Calculated properties

According to r2SCAN meta-GGA, Ni3 Te4 Ti1 in P-43m, cubic has a CIELAB lightness L* of 64, a color coordinate a* of 8, a CIELAB b* of -11 and a C* of 14.

According to r2SCAN meta-GGA, B4 Hf1 Ru1 in Cmmm, orthorhombic has a CIELAB lightness L* of 75, a color coordinate a* of 1, a CIELAB b* of 1 and a C* of 1.

According to r2SCAN meta-GGA, Al1 In1 La2 in Imm2, orthorhombic has a CIELAB lightness L* of 83, a color coordinate a* of 0.00, a CIELAB b* of 1 and a C* of 1.

According to r2SCAN meta-GGA, Pt2 Sb1 in C2/m, monoclinic has a CIELAB lightness L* of 82, a color coordinate a* of 0.00, a CIELAB b* of 4 and a C* of 4.

According to r2SCAN meta-GGA, ScZr4Ru in C2/m has a CIELAB lightness L* of 79, a color coordinate a* of 3, a CIELAB b* of -2 and a C* of 3.

At the r2SCAN meta-GGA level, Ba1 Mg11 in I41/amd, tetragonal shows a CIELAB lightness L* of 92, a color coordinate a* of 0.00, a CIELAB b* of -1 and a C* of 1.

According to r2SCAN meta-GGA, Cu1 Ge2 Ni3 in Imma, orthorhombic has a CIELAB lightness L* of 77, a color coordinate a* of -1, a CIELAB b* of 7 and a C* of 7.

At the r2SCAN meta-GGA level, Ga8 Pd3 Y3 in Immm, orthorhombic shows a CIELAB lightness L* of 81, a color coordinate a* of 1, a CIELAB b* of 3 and a C* of 3.

According to r2SCAN meta-GGA, Ca3 Sn4 in Immm, orthorhombic has a CIELAB lightness L* of 72, a color coordinate a* of 0.00, a CIELAB b* of -5 and a C* of 5.

At the r2SCAN meta-GGA level, Au3 Ca1 Mg9 in C2/m, monoclinic shows a CIELAB lightness L* of 89, a color coordinate a* of 0.00, a CIELAB b* of 4 and a C* of 4.

At the r2SCAN meta-GGA level, As1 Nb1 Zr1 in Pmmn, orthorhombic shows a CIELAB lightness L* of 78, a color coordinate a* of -2, a CIELAB b* of 1 and a C* of 2.

At the r2SCAN meta-GGA level, Cu3 Ge4 Pd1 Sr2 in P-4m2, tetragonal shows a CIELAB lightness L* of 84, a color coordinate a* of -6, a CIELAB b* of 29 and a C* of 29.

According to r2SCAN meta-GGA, As3 Ca2 Ni4 Sn1 in P-4m2, tetragonal has a CIELAB lightness L* of 71, a color coordinate a* of 3, a CIELAB b* of 15 and a C* of 16.

At the r2SCAN meta-GGA level, Cu1 Ga5 Ti4 in P4/m, tetragonal shows a CIELAB lightness L* of 76, a color coordinate a* of 1, a CIELAB b* of 2 and a C* of 2.

According to r2SCAN meta-GGA, Cu2 Ge1 Nb2 Si1 in P4mm, tetragonal has a CIELAB lightness L* of 76, a color coordinate a* of 4, a CIELAB b* of -1 and a C* of 4.

According to r2SCAN meta-GGA, Hf1 Ir1 Pt1 Sc1 in F-43m, cubic has a CIELAB lightness L* of 72, a color coordinate a* of 22, a CIELAB b* of 26 and a C* of 34.